amorphous form of InGaZnO4, Ga atom (bonded to 5 O; 2.33 Å from the defect) at interstitial H (charge -1; as a hydroxyl; nearest metals Zn at 2.3 Å, Ga at 2.3 Å, In at 2.6 Å, Ga at 2.7 Å and Ga at 3.2 Å); r2SCAN (remark: not checked against measurements; a learned potential made the glass; it may ionize in a larger cell; metals trap two of the electrons, and in HSE06 such forms are almost never as stable as charge +1; includes a lasting rearrangement of the glass; without the cell's charged background, about 0.2 eV higher per unit of positive charge; with the core hole its sign may differ); Ga 1s XPS binding energy shift (initial-state approximation) referenced to the mean of all Ga sites in the defect-free film: 0.09 eV; ΔEB(Ga 1s, initial state) with respect to the same site in the defect-free cell: -0.22 eV
amorphous In-Ga-Zn oxide (In:Ga:Zn = 1:3:6), Ga atom (bonded to 4 O; 3.97 Å from the defect) at interstitial H (charge -1; as H on metal; nearest metals Zn at 1.7 Å, In at 1.9 Å, Zn at 2.8 Å, Zn at 2.9 Å and Zn at 3.2 Å); r2SCAN (remark: not checked against measurements; a learned potential made the glass; usually not the lowest form at this charge; without the cell's charged background, about 0.2 eV higher per unit of positive charge; with the core hole its sign may differ); Ga 1s XPS binding energy shift (initial-state approximation) referenced to the mean of all Ga sites in the defect-free film: -0.15 eV; ΔEB(Ga 1s, initial state) with respect to the same site in the defect-free cell: -0.05 eV
amorphous form of Ga2O3, Ga atom (bonded to 4 O; 3.77 Å from the defect) at an O vacancy (charge 0; the missing O was bonded to 3 Ga; nearest metals Ga at 1.5 Å, Ga at 1.6 Å, Ga at 2.2 Å, Ga at 3.4 Å and Ga at 3.5 Å); r2SCAN (remark: not checked against measurements; a learned potential made the glass; with the core hole its sign may differ); Ga 1s XPS binding energy shift (initial-state approximation) referenced to the mean of all Ga sites in the defect-free film: -0.03 eV; ΔEB(Ga 1s, initial state) with respect to the same site in the defect-free cell: 0.02 eV
amorphous In-Ga-Zn-O (In:Ga:Zn = 3:1:2), Ga atom (bonded to 4 O; 3.45 Å from the defect) at an O vacancy (charge +2; the missing O was bonded to 2 In and 1 Ga; nearest metals In at 2.3 Å, In at 2.4 Å, Ga at 2.6 Å, Zn at 3.4 Å and Ga at 3.5 Å); r2SCAN (remark: not checked against measurements; a learned potential made the glass; without the cell's charged background, about 0.2 eV higher per unit of positive charge; with the core hole its sign may differ); Ga 1s XPS binding energy shift (initial-state approximation) referenced to the mean of all Ga sites in the defect-free film: -0.20 eV; ΔEB(Ga 1s, initial state) with respect to the same site in the defect-free cell: -0.14 eV